DFT results

H-Si(110) surface with each top Si atom singly terminated, etch step (*Si)(*SiH)2SiF + HF(g) + NH3(g) → (*SiH)2SiF2 + *SiH + NH3(g) (HF breaking the Si-Si back bond, with NH3 as the proton's relay), 1.25 nm² slab model
functional: r²SCAN+rVV10
E_coads(with ZPE) − E_coads(without ZPE) for both molecules before reaction: 0.15 eV
zero-point energy correction to the reaction energy from separated reactants to separated products: 0.02 eV

amorphous Si3N4 with 4.3 NH2 and 4.3 NH per nm², etch step (*N)3Si(NH2) + HF(g) + HF(g) → (*N)2SiF(NH2) + *NH + HF(g) (HF breaking the Si-N back bond, with a second HF as the proton's relay), at a site where one Si atom starts bonded to N at 1.73, N at 1.73, N at 1.79, N at 1.79 Å, 1.16 nm² cell
functional: r²SCAN+rVV10
remark: a proton is already shared or passed in the adsorbed state; one patch of a glass that a learned potential made; one site of one small amorphous model; the surface is metastable, as it has a lower form
zero-point vibrational energy correction to the coadsorption energy of both reactants before reaction: 0.19 eV

slab of Ge(100)-(2×1) with one OH and one H bonded to every dimer, OH lining one side of the row and H the other, etch step (*Ge)2(*GeH)Ge(OH) + HF(g) + HF(g) → (*Ge)(*GeH)GeF(OH) + *GeH + HF(g) (HF breaking the Ge-Ge back bond, with a second HF as the proton's relay), at the Ge that loses its 2.44 Å bond, starting from O at 1.80 Å and Ge at 2.44, 2.45, 2.52 Å, 1.28 nm² surface cell
functional: r²SCAN+rVV10
E_coads(with ZPE) − E_coads(without ZPE) for both molecules before reaction: 0.18 eV
zero-point energy correction to the reaction energy from separated reactants to separated products: 0.02 eV